Calculated properties

Hf22 Mg1 N16 O24 U1 in P1 / r2SCANh / mass density 8.94 g cm⁻³ / energy above the lowest-energy combination of other phases 49 meV atom⁻¹
Ni1 O8 Ti3 in Cmmm / r2SCAN+U / mass density 4.56 g cm⁻³ / energy above the lowest-energy combination of other phases 110 meV atom⁻¹